Simulation summary

Q: What does r²SCAN give for triclinic Sr3Te4O11 (No. 2)?
A: The average Bader volume of Sr is 16.9 Å3, the average Bader volume of Te is 19.9 Å3 and the average Bader volume of O is 15.6 Å3.

Task: estimate the r²SCAN result for tetragonal LaZnIn3 (No. 107).
Answer: average Bader volume of La 26.1 Å3, average Bader volume of Zn 19.4 Å3 and average Bader volume of In 26.4 Å3

Q: What does r²SCAN give for CaTeO3 (P21/c)?
A: The average Bader volume of Ca is 12.1 Å3, the average Bader volume of Te is 23.7 Å3 and the average Bader volume of O is 16.6 Å3.

Task: estimate the r²SCAN+rVV10 result for orthorhombic Sb2Se3.
Answer: average Bader volume of Sb 24.0 Å3 and average Bader volume of Se 30.3 Å3

Q: What does r²SCAN give for tetragonal Y5IrS4 (No. 139)?
A: The average Bader volume of Y is 15.2 Å3, the average Bader volume of Ir is 32.6 Å3 and the average Bader volume of S is 27.4 Å3.

Task: estimate the r²SCAN result for W4Ir5Ga (P4/mmm).
Answer: average Bader volume of W 13.1 Å3, average Bader volume of Ir 16.9 Å3 and average Bader volume of Ga 10.2 Å3

Task: estimate the r²SCAN result for Pd5Cu2Au5 (C2/m).
Answer: average Bader volume of Pd 15.2 Å3, average Bader volume of Cu 11.3 Å3 and average Bader volume of Au 17.4 Å3

Task: estimate the r²SCAN result for Ti3Fe2Cu (P4/mmm).
Answer: average Bader volume of Ti 10.3 Å3, average Bader volume of Fe 16.9 Å3 and average Bader volume of Cu 17.2 Å3

Q: What does r²SCAN give for monoclinic LaY5S6 (No. 12)?
A: The average Bader volume of La is 21.8 Å3, the average Bader volume of Y is 15.5 Å3 and the average Bader volume of S is 27.1 Å3.

Task: estimate the r²SCAN result for tetragonal ScHf2In3 (No. 123).
Answer: average Bader volume of Sc 13.9 Å3, average Bader volume of Hf 18.7 Å3 and average Bader volume of In 26.1 Å3

Q: What does r²SCAN give for monoclinic La2IrPt (No. 11)?
A: The average Bader volume of La is 21.4 Å3, the average Bader volume of Ir is 27.9 Å3 and the average Bader volume of Pt is 27.8 Å3.

Q: What does r²SCAN give for rhombohedral Sc2Au2Zn15 (No. 166)?
A: The average Bader volume of Sc is 12.7 Å3, the average Bader volume of Au is 21.6 Å3 and the average Bader volume of Zn is 14.8 Å3.

Q: What does r²SCAN give for monoclinic Rb3KTl2F6 (No. 12)?
A: The average Bader volume of Rb is 25.5 Å3, the average Bader volume of K is 19.9 Å3, the average Bader volume of Tl is 29.6 Å3 and the average Bader volume of F is 17.1 Å3.

Task: estimate the r²SCAN+U result for Sr5Fe3W2O15 (I4/m).
Answer: average Bader volume of Sr 15.8 Å3, average Bader volume of Fe 7.8 Å3, average Bader volume of W 8.4 Å3 and average Bader volume of O 12.7 Å3

Q: What does r²SCAN give for rhombohedral SrCa6Mg (No. 166)?
A: The average Bader volume of Sr is 30.8 Å3, the average Bader volume of Ca is 39.8 Å3 and the average Bader volume of Mg is 68.7 Å3.

Q: What does r²SCAN give for tetragonal CuAu2GeSe4 (No. 82)?
A: The average Bader volume of Cu is 14.9 Å3, the average Bader volume of Au is 25.9 Å3, the average Bader volume of Ge is 17.0 Å3 and the average Bader volume of Se is 26.4 Å3.

Q: What does r²SCAN give for orthorhombic Pd2CuGe (No. 63)?
A: The average Bader volume of Pd is 15.8 Å3, the average Bader volume of Cu is 11.5 Å3 and the average Bader volume of Ge is 13.1 Å3.

Q: What does r²SCAN+rVV10 give for KZnAuSe2 (Cmme)?
A: The average Bader volume of K is 23.3 Å3, the average Bader volume of Zn is 13.8 Å3, the average Bader volume of Au is 26.9 Å3 and the average Bader volume of Se is 33.0 Å3.

Q: What does r²SCAN give for tetragonal Ag2BeGeO4 (No. 82)?
A: The average Bader volume of Ag is 17.5 Å3, the average Bader volume of Be is 1.4 Å3, the average Bader volume of Ge is 7.3 Å3 and the average Bader volume of O is 12.6 Å3.

Q: What does r²SCAN+U give for triclinic CaNiP2O7 (No. 2)?
A: The average Bader volume of Ca is 12.1 Å3, the average Bader volume of Ni is 9.1 Å3, the average Bader volume of P is 2.8 Å3 and the average Bader volume of O is 13.9 Å3.

Task: estimate the r²SCAN result for monoclinic Gd4N2Se2S (No. 12).
Answer: average Bader volume of Gd 17.2 Å3, average Bader volume of N 18.1 Å3, average Bader volume of Se 37.0 Å3 and average Bader volume of S 27.2 Å3

Task: estimate the r²SCAN+rVV10 result for monoclinic AgCoTe4 (No. 12).
Answer: average Bader volume of Ag 20.6 Å3, average Bader volume of Co 12.4 Å3 and average Bader volume of Te 29.1 Å3

Q: What does r²SCAN give for Na5TbMo4O16 (I41/a)?
A: The average Bader volume of Na is 8.9 Å3, the average Bader volume of Tb is 13.3 Å3, the average Bader volume of Mo is 10.3 Å3 and the average Bader volume of O is 16.7 Å3.

Task: estimate the r²SCAN+U result for monoclinic PuVO3 (No. 14).
Answer: average Bader volume of Pu 17.1 Å3, average Bader volume of V 7.6 Å3 and average Bader volume of O 11.5 Å3